r2SCAN+rVV10 run on Si(100)-2×1 fully covered by H–Si–Si–NH2 dimers with the same orientation along the row, reaction N-H* + MoO2Cl2 → N-MoO2Cl* + HCl, in-plane cell area 1.18 nm² finished: interatomic distance across the newly formed Mo–N bond in the relaxed product = 1.91 Å